LAK on r2SCAN geometries gives an In atom (bonded to 6 O; 3.88 Å from the defect) at an O vacancy (charge 0; the missing O was bonded to 1 In and 2 Ga; nearest metals In at 1.5 Å, Ga at 1.8 Å, Ga at 2.5 Å, Ga at 3.0 Å and Ga at 3.6 Å) in amorphous In-Ga oxide (In:Ga = 1:1) (remark: such values missed their lab check, which had only other elements; a learned potential made the glass) a quadrupole coupling C_Q of ¹¹⁵In of 230 MHz.
DFT (r2SCAN) gives an In atom (neighbours O at 2.06, 2.10, 2.14, 2.19 and 2.45 Å; nearest metal In at 3.09 Å; 2.26 Å from the defect) at an O vacancy (charge +2; the missing O was bonded to 3 In; nearest metals In at 2.3 Å, In at 2.5 Å, In at 2.8 Å, In at 3.0 Å and In at 3.1 Å) in amorphous In-Ga-Zn oxide (In:Ga:Zn = 4:1:1) (remark: such values missed their lab check, which had only other elements; a learned potential made the glass) a quadrupole coupling C_Q of ¹¹⁵In of 168 MHz and a field-gradient asymmetry η of 0.71.
LAK on r2SCAN geometries predicts that an In atom (bonded to 6 O; to 7 O without the defect; 3.25 Å from the defect) at an O vacancy with one H 3.7 Å away (charge -1; as H on metal; the missing O was bonded to 2 In and 1 Ga; the metals nearest to the vacant site are In at 2.0 Å, In at 2.0 Å, In at 3.4 Å, In at 3.4 Å and In at 3.5 Å) in non-crystalline In-Ga oxide of metal composition In:Ga = 3:1 (remark: such values missed their lab check, which had only other elements; a learned potential made the glass; metals trap two of the electrons, and in HSE06 such forms are almost never as stable as charge +1) has a quadrupole coupling C_Q of ¹¹⁵In of 156 MHz.
DFT (r2SCAN) gives an In atom (with a share of the trapped electrons; neighbours O at 2.18, 2.19, 2.28, 2.31 and 2.52 Å; nearest metal In at 2.91 Å; 1.89 Å from the defect) at an O vacancy with one H 2.5 Å away (charge -1; as H on metal; the missing O was bonded to 2 In, 1 Ga and 1 Zn; the metals nearest to the vacant site are In at 1.8 Å, In at 1.9 Å, In at 2.7 Å, In at 3.3 Å and Ga at 3.6 Å) in In-Ga-Zn oxide (amorphous, 5:1:3 metal atomic ratio) (remark: such values missed their lab check, which had only other elements; a learned potential made the glass; it may ionize in a larger cell; metals trap two of the electrons, and in HSE06 such forms are almost never as stable as charge +1; the sign means little, as η is near 1) a quadrupole coupling C_Q of ¹¹⁵In of -232 MHz and a field-gradient asymmetry η of 0.95.
DFT (r2SCAN) gives an In atom (bonded to 6 O at 2.06 to 2.41 Å) (the lower in coupling of 2 such) in amorphous In-Ga-Zn oxide (In:Ga:Zn = 3:2:1) (defect-free, quenched sample 4) (remark: such values missed their lab check, which had only other elements; a learned potential made the glass) a quadrupole coupling C_Q of ¹¹⁵In of -299 MHz and a field-gradient asymmetry η of 0.57.
HSE06 on r2SCAN geometries gives an In atom (bonded to 5 O; to 4 O without the defect; 3.63 Å from the defect) at interstitial H (charge -1; as H on metal; nearest metals Zn at 1.7 Å, Zn at 1.7 Å, Zn at 2.5 Å, Zn at 2.7 Å and In at 3.0 Å) in amorphous In-Ga-Zn oxide (In:Ga:Zn = 2:1:3) (remark: such values missed their lab check, which had only other elements; a learned potential made the glass; usually not the lowest form at this charge; includes a lasting rearrangement of the glass) a quadrupole coupling C_Q of ¹¹⁵In of -273 MHz.
DFT (r2SCAN) predicts that an In atom (bonded to 6 O; to 5 O without the defect; 2.76 Å from the defect) at interstitial H (charge -1; as a hydroxyl; nearest metals In at 2.6 Å, In at 2.8 Å, In at 2.8 Å, In at 2.8 Å and Ga at 2.8 Å) in non-crystalline In-Ga oxide of metal composition In:Ga = 2:1 (remark: such values missed their lab check, which had only other elements; a learned potential made the glass; metals trap two of the electrons, and in HSE06 such forms are almost never as stable as charge +1; includes a lasting rearrangement of the glass) has a quadrupole coupling C_Q of ¹¹⁵In of 118 MHz and a field-gradient asymmetry η of 0.37.
DFT (r2SCAN) predicts that an In atom (bonded to 5 O at 2.05 to 2.25 Å) in non-crystalline In-Zn oxide of metal composition In:Zn = 2:1 (defect-free, quenched sample 6) (remark: such values missed their lab check, which had only other elements; a learned potential made the glass) has a quadrupole coupling C_Q of ¹¹⁵In of -198 MHz and a field-gradient asymmetry η of 0.77.